Formula & Symmetry & Functional & Calculated band gap [eV] \\
\hline
TiBO3 & C2/c & r²SCAN & 0.41 \\
Mo3O4F4 & P3m1 & HSE & 3.51 \\
Be7B2C3 & P6_3mc & r2SCANh & 1.33 \\
CuIn3As2Se2 & P-4m2 & HSE06 with spin-orbit coupling & 0.34 \\